Within r2SCAN, SrYZn2 (P4/mmm) is found to have an unscreened Drude plasma frequency ħω_p of 4.15 eV, a minimum unscreened plasma energy over polarizations of 2.16 eV, a lowest plasmon energy ħω_pl of 11.48 eV, a −ε1/ε2 at 633 nm of 0.16, a solar absorptance αs (opaque) of 41 % and a luminous transmittance T_lum for a 10 nm thin film of 30 %. Within r2SCAN, Ca2Ir3CuSi4 (P-4m2) is found to have an unscreened Drude plasma frequency ħω_p of 4.32 eV, a minimum unscreened plasma energy over polarizations of 2.90 eV, a lowest plasmon energy ħω_pl of 18.28 eV, a −ε1/ε2 at 633 nm of 1.2, a solar absorptance αs (opaque) of 33 % and a luminous transmittance T_lum for a 10 nm thin film of 42 %. Within r2SCAN, WRu2P (P4/mmm) is found to have an unscreened Drude plasma frequency ħω_p of 5.83 eV, a minimum unscreened plasma energy over polarizations of 5.57 eV, a solar absorptance αs (opaque) of 40 %, a luminous transmittance T_lum for a 10 nm thin film of 10 %, an energy width ΔE of the hyperbolic window of 0.00 eV and a ⟨ε2^inter⟩ (800–2500 nm) of 24. Within r2SCAN, CaPtIn2 (Cmcm) is found to have an unscreened Drude plasma frequency ħω_p of 4.91 eV, a minimum unscreened plasma energy over polarizations of 3.92 eV, a lowest plasmon energy ħω_pl of 12.05 eV, a −ε1/ε2 at 633 nm of 0.17, a solar absorptance αs (opaque) of 41 % and a luminous transmittance T_lum for a 10 nm thin film of 29 %. Within r2SCAN, Y3RuAg2 (P4/mmm) is found to have an unscreened Drude plasma frequency ħω_p of 4.61 eV, a minimum unscreened plasma energy over polarizations of 4.45 eV, a lowest plasmon energy ħω_pl of 11.45 eV, a −ε1/ε2 at 633 nm of 0.19, a solar absorptance αs (opaque) of 42 % and a luminous transmittance T_lum for a 10 nm thin film of 36 %. Within r2SCAN, SrInGa (Imm2) is found to have an unscreened Drude plasma frequency ħω_p of 2.60 eV, a minimum unscreened plasma energy over polarizations of 2.27 eV, a lowest plasmon energy ħω_pl of 11.57 eV, a solar absorptance αs (opaque) of 42 %, a luminous transmittance T_lum for a 10 nm thin film of 13 % and an energy width ΔE of the hyperbolic window of 0.00 eV. Within r2SCAN, Zr6Ru5Ir (Immm) is found to have an unscreened Drude plasma frequency ħω_p of 4.34 eV, a minimum unscreened plasma energy over polarizations of 4.21 eV, a lowest plasmon energy ħω_pl of 11.87 eV, a solar absorptance αs (opaque) of 44 %, a luminous transmittance T_lum for a 10 nm thin film of 25 % and an energy width ΔE of the hyperbolic window of 0.00 eV. CuAu9In2 (P4/mmm) was studied in r2SCAN, where its unscreened Drude plasma frequency ħω_p equals 7.65 eV, its minimum unscreened plasma energy over polarizations equals 7.35 eV, its −ε1/ε2 at 633 nm equals 1.3, its solar absorptance αs (opaque) equals 22 %, its luminous transmittance T_lum for a 10 nm thin film equals 39 % and its energy width ΔE of the hyperbolic window equals 0.00 eV.